Simulation summary

With GGA-PBEsol, we obtain for the (010) surface of GeSi2N4 (space group P21/m) (7.4 Å film) a surface energy of 2.6 J/m2.